Simulation summary

[PBEsol+DMFT at 600 K with U = 4 eV and a fixed double counting, paramagnetic] CoNi (P-3m1), u: 4.0, double counting: fixed, bands: pbesol, kelvin: 600: paramagnetic DMFT band gap = 0.0 eV, DFT+DMFT mass enhancement factor = 1.50, DMFT-calculated electronic heat capacity coefficient per f.u. = 18.0 mJ/(mol K²), largest long-lived local moment along one axis in paramagnetic DMFT = 0.63 μB, largest equal-time local moment ⟨m_z²⟩^(1/2) from dynamical mean-field theory (DMFT) = 1.60 μB
[r²SCAN+rVV10] ordered Sr0.5Ca0.5AuAs(031) surface (Pnnm): specific surface energy = 0.92 J m⁻²
[r²SCAN+U] Mg6Ni3Fe2O12 (C2/m): heat of formation = -2.28 eV atom⁻¹
[r²SCANh] Cs3MgInSn3 (P21/m): calculated bandgap = 1.53 eV
[GGA-PBEsol] Ti3Mo2Mn4Al3C6 (Cmcm): heat of formation = -0.49 eV atom⁻¹
[r2SCAN meta-GGA] In2Ta2O5 (Immm): heat of formation = -2.17 eV atom⁻¹
[r2SCAN meta-GGA] CuMg4O5 (I4/mmm): mass density = 4.30 g/cm³, signed distance to the hull of all other phases (positive above) = 38 meV atom⁻¹, E_coh per atom = 4.99 eV atom⁻¹, D(EF) = 0.09 per eV per atom
[r2SCAN meta-GGA] Zr8N9 (Cmcm): mean atomic volume = 12.2 Å3/atom